Task: estimate the r2SCAN result for the yttrium platinum germanide YPtGe (Pnma).
Answer: N(E_F) including spin-orbit coupling 0.39 per eV per atom

Task: estimate the r2SCAN result for the sodium erbium thulium sulfide Na3ErTm2S6 (C2/m).
Answer: electron density-of-states effective mass 1.4 m_0, effective DOS N_c (T = 300 K) 4.1e+19 cm^-3, E_CB2 − E_CB1 0.52 eV, hole effective mass m_h* 0.92 m_0, density-of-states mass m_d* for holes 1.9 m_0 and valence band effective density of states N_v at 300 K 6.3e+19 cm^-3

Task: estimate the r²SCAN+rVV10 result for NbF5 (Pnma).
Answer: avg. Bader charge (Nb) 3.14 e and avg. Bader charge (F) -0.63 e

Q: What does r2SCAN give for Na2MoO3(SeO3) (P2_13)?
A: The average volume of sodium atoms by Bader partitioning is 9.2 Å³, the average volume of molybdenum atoms by Bader partitioning is 9.3 Å³, the average volume of selenium atoms by Bader partitioning is 16.6 Å³ and the average volume of oxygen atoms by Bader partitioning is 16.6 Å³.

Q: What does r2SCAN give for Ca4In2O (I41/amd)?
A: The density of electronic states at ε_F is 0.14 per eV per atom.

Task: estimate the r2SCAN result for the calcium cobalt silver phosphide CaCoAgP (P4/nmm).
Answer: largest sphere-integrated spin magnetic moment 0.60 Bohr magnetons

Q: What does r2SCAN give for the Zr-Nb-Ga compound ZrNb2Ga2 (P4/mbm)?
A: The elastic tensor component C11 is 294 GPa, the elastic tensor component C12 is 73.3 GPa, the elastic tensor component C13 is 103 GPa, the elastic tensor component C33 is 248 GPa, the elastic tensor component C44 is 115 GPa and the elastic tensor component C66 is 93.0 GPa.

Q: What does r²SCAN+rVV10 give for SrSe3 (Pc)?
A: The m_e* is 0.34 m_0.